| Formula | Space group | Case | Method | Remark | Calculated band gap [eV] |
|---|---|---|---|---|---|
| Nb$_6$FeAs$_2$ | P$\bar{6}$2m | (10$\bar{1}$0) surface, thickness t = 18.3 Å | r²SCAN-L | - | 0.00 |
| CdO | - | (110) film, about 11 Å thick | HSE | - | 1.28 |
| CsRbNa$_4$AsP | C2 | - | M06-SX | - | 0.52 |
| KAgInCl$_6$ | C2 | (100) surface, thickness t = 13.8 Å | r²SCAN+SOC | doubtful: the gap is so narrow that the bands may be crossed or inverted | 0.02 |
| PtAg3 | - | (11-20) film, about 8 Å thick ({110} on the underlying cubic axes) | GGA-PBEsol | - | 0.00 |
| RbK2NbO4 (rubidium potassium niobium oxide) | I-42m | (100) surface plane, 5.9 Å slab | HISS | - | 5.17 |
| NpCu2Ge2 | I4/mmm | (100) surface, 8.0 Å film | DFT-LDA | - | 0.00 |
| CsClF$_6$ | R$\bar{3}$m | (11$\bar{2}$0) surface, thickness t = 14.3 Å | HSE | - | 4.10 |